DFT results

At the HSE06 on r2SCAN geometries level, an H atom (neighbours Zn at 1.61 Å (which has 3 O), Zn at 1.64 Å (2 O); nearest O at 2.93 and 3.04 Å) at an O vacancy holding two H (charge 0; as two H on metals; the missing O was bonded to 3 Zn; nearest metals Zn at 1.6 Å, Zn at 2.1 Å, Zn at 2.3 Å, Zn at 3.1 Å and In at 3.7 Å) in amorphous InGaZnO4 (cooled at 270 K/ps) (remark: such values missed their lab check, which had only other elements; a learned potential made the glass) shows a quadrupole coupling C_Q of ²H of 0.105 MHz and a field-gradient asymmetry η of 0.10.